crystal  space group  functional  result
trigonal KOsTeO$_{6}$  P312  r2SCAN  occupation n_5p per Te atom 1.3; occupied Te 5p band center relative to the valence band maximum -6.48 eV; occupation n_2p per O atom 4.9; occupied O 2p band center relative to the valence band maximum -3.73 eV
Y3NiPt2Zn3  P-62m  r2SCAN  occupation n_4d per Y atom 2.3; band center ε_4d − E$_{F}$ of occupied Y states -2.70 eV; occupation n_3d per Ni atom 9.0; band center ε_3d − E$_{F}$ of occupied Ni states -1.72 eV; occupation n_5d per Pt atom 9.1; band center ε_5d − E$_{F}$ of occupied Pt states -3.66 eV
pure-silica chabazite (SiO2)  R-3m  r2SCAN  occupation n_3p per Si atom 0.9; occupied Si 3p band center relative to the valence band maximum -4.51 eV; occupation n_2p per O atom 5.2; occupied O 2p band center relative to the valence band maximum -2.68 eV
FeRh6Cu  P4/mmm  r2SCAN  occupation n_3d per Fe atom 6.4; band center ε_3d − E$_{F}$ of occupied Fe states -3.54 eV; occupation n_4d per Rh atom 8.3; band center ε_4d − E$_{F}$ of occupied Rh states -2.80 eV; occupation n_3d per Cu atom 9.7; band center ε_3d − E$_{F}$ of occupied Cu states -2.72 eV
monoclinic V$_{3}$(PO$_{4}$)$_{2}$  P2$_{1}$/c  r²SCAN+U  occupation n_3d per V atom 3.5; occupied V 3d band center relative to the valence band maximum -0.94 eV; occupation n_3p per P atom 1.0; occupied P 3p band center relative to the valence band maximum -8.23 eV; occupation n_2p per O atom 5.0; occupied O 2p band center relative to the valence band maximum -5.99 eV
rhombohedral Cs$_{4}$RbF$_{6}$  R$\bar{3}$c  r2SCAN  occupation n_5p per Cs atom 5.9; occupied Cs 5p band center relative to the valence band maximum -4.99 eV; occupation n_4p per Rb atom 6.0; occupied Rb 4p band center relative to the valence band maximum -7.30 eV; occupation n_2p per F atom 5.7; occupied F 2p band center relative to the valence band maximum -0.57 eV
TlAcSnCl6  P42nm  r²SCAN+rVV10  occupation n_5s per Sn atom 1.9; occupied Sn 5s band center relative to the valence band maximum -4.45 eV; occupation n_5p per Sn atom 1.3; occupation n_3p per Cl atom 5.4; occupied Cl 3p band center relative to the valence band maximum -2.45 eV
cubic MgPt$_{7}$  Fm$\bar{3}$m  r2SCAN  occupation n_5d per Pt atom 9.0; band center ε_5d − E$_{F}$ of occupied Pt states -3.46 eV
monoclinic Sc$_{2}$Rh$_{2}$Ga$_{3}$Ge  Cm  r2SCAN  occupation n_4p per Ga atom 2.3; band center ε_4p − E$_{F}$ of occupied Ga states -3.25 eV; occupation n_4s per Ge atom 1.3; band center ε_4s − E$_{F}$ of occupied Ge states -9.25 eV; occupation n_4p per Ge atom 2.9; band center ε_4p − E$_{F}$ of occupied Ge states -3.61 eV
monoclinic BiFeO$_{3}$  C2/c  r²SCAN+U  occupation n_2p per O atom 5.1; occupied O 2p band center relative to the valence band maximum -2.61 eV
tetragonal Ho$_{3}$PON$_{4}$  I4/mcm  r2SCAN  occupation n_2p per N atom 4.2; occupied N 2p band center relative to the valence band maximum -3.29 eV
PaAt4  C2/m  r²SCAN+rVV10  occupation n_6d per Pa atom 2.5; occupied Pa 6d band center relative to the valence band maximum -3.49 eV; occupation n_5f per Pa atom 1.8; occupied Pa 5f band center relative to the valence band maximum -0.76 eV; occupation n_6p per At atom 5.1; occupied At 6p band center relative to the valence band maximum -2.36 eV